Formula; Space group; Functional; Remark; Result
CrTaO5; Pnma; r2SCAN+U; -; "nearest neighbours (Cr–O) 1.66 Å; nearest neighbours (Ta–O) 1.90 Å"
trigonal SrPb2(BO3)2; P-3, No. 147; r2SCAN+rVV10; -; "field gradient Vzz (B) 2.63 ×10²¹ V/m²; field gradient's asymmetry (B) 0.00; quadrupole coupling size (B) 2.58 MHz; highest NQR line (B) 1.29 MHz; field gradient Vzz (O) 6.34 ×10²¹ V/m²; field gradient's asymmetry (O) 0.95"
rhombohedral NbVC2; R-3m, No. 166; DFT-r2SCAN; -; "electrons per atom (filled shells, Nb 4d) 3.9; electrons per atom (filled shells, V 3d) 3.7; band centre from the Fermi level (filled shells, V 3d) -3.44 eV; electrons per atom (filled shells, C 2p) 3.3; band centre from the Fermi level (filled shells, C 2p) -4.44 eV"
Hg3In2S6; R3; r2SCAN+rVV10; -; "mean Bader charge (Hg) 0.57 e; mean Bader charge (In) 1.34 e; mean Bader charge (S) -0.73 e"
monoclinic Sc6C2PS3; C2/m, No. 12; DFT-r2SCAN; -; "width of hyperbolic range 0.00 eV; mean interband ε2 from 800 to 2500 nm 0.70"
orthorhombic LaIr; Cmcm, No. 63; DFT-r2SCAN; -; "elastic constant (C44) 39.6 GPa; elastic constant (C55) 15.3 GPa; elastic constant (C66) 26.1 GPa"
orthorhombic MgCuIn2; Cmcm, No. 63; DFT-r2SCAN; -; "absorption of a small sphere in water (400 to 700 nm) 7.7 μm²/μm³; absorption of a small sphere in water (700 to 1350 nm) 3.0 μm²/μm³"
orthorhombic Pd6GeBi2; Immm, No. 71; DFT-r2SCAN; -; computed band gap with spin-orbit coupling 0.00 eV
cubic Ho4RhCd; F-43m, No. 216; DFT-r2SCAN; -; "elastic constant (C11) 105 GPa; elastic constant (C12) 43.8 GPa; elastic constant (C44) 28.2 GPa"
rhombohedral Mn2InGaO6; R3, No. 146; r2SCAN+U; -; "field gradient Vzz (In) 5.33 ×10²¹ V/m²; field gradient's asymmetry (In) 0.00; quadrupole coupling size (In) 99.5 MHz; highest NQR line (In) 16.6 MHz; field gradient Vzz (Ga) 2.28 ×10²¹ V/m²; field gradient's asymmetry (Ga) 0.00"
monoclinic SrAuScTe3; P2_1/m, No. 11; r2SCAN+rVV10; -; "energy above hull 26 meV/atom; cohesive energy 4.19 eV/atom; density 6.85 g/cm³; formation energy with spin-orbit coupling -1.263 eV/atom"
orthorhombic YRuGa2; Pnma, No. 62; DFT-r2SCAN; -; "field gradient Vzz (Ga) 10.8 ×10²¹ V/m²; field gradient's asymmetry (Ga) 0.58; quadrupole coupling size (Ga) 44.7 MHz; highest NQR line (Ga) 23.6 MHz"
tetragonal Sc2Ni3PtSi4; P-4m2, No. 115; DFT-r2SCAN; -; "states at the Fermi level per eV per atom of its element (Sc 3d) 0.60; states at the Fermi level per eV per atom of its element (Ni 3d) 0.30; states at the Fermi level per eV per atom of its element (Pt 5d) 0.26; states at the Fermi level per eV per atom of its element (Si 3p) 0.24"
monoclinic YTa(PO4)2(SO4); Cc, No. 9; r2SCAN+SOC; -; "valence spin splitting 0.00 meV; conduction spin splitting 10 meV; conduction spin splitting coefficient α 0.09 eV Å"
Na5ErMo4O16; I41/a; DFT-HSE06; 4f levels left out; computed band gap 5.32 eV
orthorhombic RbH2SeI; Pmma, No. 51; r2SCAN+rVV10 shifted to the HSE06 gap; -; "refractive index at long wavelengths 1.75; electronic permittivity 3.05; refractive index at 589 nm 1.79; birefringence at long wavelengths 0.142; birefringence at 589 nm 0.165; Abbe number 22"